Computed values

compound, symmetry, functional, ε∞ (AMSET input)
ordered Mg0.75Zn0.25Se, P-43m, perturbation theory (r2SCAN), 4.7